DFT results

ScAlB$_{4}$ in P6/mmm, No. 191, superlattice with 1/1 periodicity
functional: DFT (PBEsol)
cell volume per atom: 9.1 Å³ per atom